| crystal | space group | system | theory | remark | result |
|---|---|---|---|---|---|
| L21 Ni2TaGa | - | (110) surface | r2SCAN meta-GGA | - | energy of oxygen adsorption with the regularized-restored SCAN (r²SCAN) functional -2.131 eV |
| Co23B6 | Fm-3m | (111) surface | r2SCAN meta-GGA | - | energy of oxygen adsorption with the regularized-restored SCAN (r²SCAN) functional -0.58 eV; energy of nitrogen adsorption with the regularized-restored SCAN (r²SCAN) functional -0.88 eV; E_ads(N) − E_ads(O) (r2SCAN) -0.295 eV |
| MgPd8Sb2 | Immm | - | r2SCAN meta-GGA | +1.44 eV on another face | energy of oxygen adsorption with the regularized-restored SCAN (r²SCAN) functional 0.80 eV |
| CoPd2Te2 | Ibam | (010) surface | r2SCAN meta-GGA | - | energy of oxygen adsorption with the regularized-restored SCAN (r²SCAN) functional 2.32 eV; r2SCAN Ead(CO) -0.38 eV; r2SCAN adsorption energy of O relative to that of CO 2.703 eV |
| V6AuAl | Pm-3 | (210) surface | r2SCAN meta-GGA | - | energy of oxygen adsorption with the regularized-restored SCAN (r²SCAN) functional -2.988 eV |
| La2NH | R-3m | (0001) surface | r2SCAN meta-GGA | - | energy of oxygen adsorption with the regularized-restored SCAN (r²SCAN) functional -2.961 eV |
| Mn2Fe | I4/mmm | (001) surface | r2SCAN meta-GGA | - | energy of oxygen adsorption with the regularized-restored SCAN (r²SCAN) functional -1.32 eV; energy of nitrogen adsorption with the regularized-restored SCAN (r²SCAN) functional -1.29 eV; E_ads(N) − E_ads(O) (r2SCAN) 0.034 eV |
| LaCoSb2 | P4/nmm | (101) surface | r2SCAN meta-GGA | - | energy of oxygen adsorption with the regularized-restored SCAN (r²SCAN) functional -1.97 eV; energy of carbon adsorption with the regularized-restored SCAN (r²SCAN) functional 2.96 eV; E_ads(C) − E_ads(O) (r2SCAN) 4.928 eV |
| Ti8C3N2 | C2/m | slab: large | r2SCAN meta-GGA | - | energy of oxygen adsorption with the regularized-restored SCAN (r²SCAN) functional -3.98 eV |
| NiPd2Te2 | Ibam | (010) surface, slab: large | r2SCAN meta-GGA | - | energy of oxygen adsorption with the regularized-restored SCAN (r²SCAN) functional 2.48 eV; r2SCAN Ead(CO) -0.25 eV; r2SCAN adsorption energy of O relative to that of CO 2.731 eV |
| CaPd7 | Fm-3m | (111) surface | r2SCAN meta-GGA | - | energy of oxygen adsorption with the regularized-restored SCAN (r²SCAN) functional 0.55 eV; r2SCAN Ead(CO) -2.32 eV; r2SCAN adsorption energy of O relative to that of CO 2.866 eV |
| Mo2BC | Cmcm | (010) surface | r2SCAN meta-GGA | - | energy of oxygen adsorption with the regularized-restored SCAN (r²SCAN) functional -0.09 eV; energy of nitrogen adsorption with the regularized-restored SCAN (r²SCAN) functional -0.11 eV; E_ads(N) − E_ads(O) (r2SCAN) -0.014 eV |